{"formula": "zincite (ZnO)", "case": "N at an interstitial site, charge +1, spin 1, about Cs symmetry, nucleus: Zn with 4 O at 1.92 to 2.13 Å, 2.85 Å from the atom with the most spin", "xc": "DD-PBE0 on HSE06 geometries", "remark": "the isotropic part lacks core polarization", "⁶⁷Zn isotropic hyperfine interaction A_iso [MHz]": 2.74, "⁶⁷Zn dipolar hyperfine coupling T (A∥ = a_iso + 2T) [MHz]": 1.00}